Nb5CrW4 (space group Cm) was studied in r2SCAN, where its mean distance from Cr to its 8 nearest neighbours equals 2.742 Å and its mean distance from Nb to its 8 nearest neighbours equals 2.788 Å.
Ti2V10CrMo3 (space group Pmmm) was studied in r2SCAN, where its mean distance from Cr to its 8 nearest neighbours equals 2.586 Å.
VCr4Mo2 (space group C2/m) was studied in PBEsol, where its mean distance from Cr to its 8 nearest neighbours equals 2.535 Å.